| compound | symmetry | system | theory | remark | result | experimental value |
|---|---|---|---|---|---|---|
| monoclinic ordered Si1.5Ge0.5C3 | Cm, #8 | +1.5% biaxial strain in the (100) plane | PET-MAD-S 1.6 (machine-learned potential) | without LO-TO splitting | top optical phonon 961 cm⁻¹ | - |
| tetragonal RhSn2 | I4/mcm, #140 | - | PBEsol | - | density of states within about 0.2 eV of the Fermi level 0.402 states/eV per atom | - |
| monoclinic Pt3Si | C2/m, #12 | - | BEEF-vdW | - | density of states within about 0.4 eV of the Fermi level 0.341 states/eV per atom | - |
| rhombohedral Pb3S4Sr | R-3m, #166 | - | r2SCAN+rVV10 | - | volume 26.6 Å³ per atom | - |
| tetragonal Pb3S2Se | I4/mmm, #139 | - | PBEsol | - | lowest optical phonon at the zone centre (negative if imaginary) 27.57 cm⁻¹ | - |
| Hf10PbSi | C2/m | - | HSE12s | - | calculated band gap 0.00 eV | - |
| BaAg2ZnSn | Imm2 | - | HSE06 | - | calculated band gap 0.00 eV | - |
| monoclinic Br2GeI2In2 | C2/m, #12 | - | PBEsol | - | mean distance from the Ge site to its 6 nearest neighbours 2.863 Å | - |
| orthorhombic ordered Hf0.5Ti0.5PdW | Imm2, #44 | +0.75% uniaxial strain along [010] | r2SCAN | - | lowest optical phonon at the zone centre (negative if imaginary) -32.59 cm⁻¹ | - |
| monoclinic Cd3ClI2P | Pm, #6 | - | HSE12s | - | volume 34.7 Å³ per atom | - |
| hexagonal B2Ba3O12Ti3 | P-62m, #189 | - | mBJ | - | calculated smallest direct gap 3.408 eV | - |
| rhombohedral CCl6In4O | R3m, #160 | - | rVV10 | doubtful | hole mass (harmonic mean over directions) 1.151 m_e | - |
| tetragonal As4BeMgSi2 | I-42m, #121 | - | r2SCAN+SOC | - | volume 21.0 Å³ per atom | - |
| SrAuAg | P-6m2 | - | PBEsol | - | elastic constant C13 32.23 GPa; elastic constant C33 47.87 GPa; elastic constant C44 21.30 GPa; Drude plasma energy (mean over directions) 5.038 eV; Drude plasma energy (in the basal plane) 5.503 eV; Drude plasma energy (along c) 3.945 eV | - |
| triclinic C2N2NiS2 | P-1, #2 | - | LDA | doubtful: it includes the strain energy of another functional's geometry | energy of formation 0.19 eV per atom | C2N2NiS2 (C2/m): formation enthalpy 22.8 kcal/mol (298 K) |
| hexagonal germanium diselenide | P6_3mc, #186 | - | vdW-DF-cx | - | lowest optical phonon at the zone centre (negative if imaginary) 28.83 cm⁻¹ | - |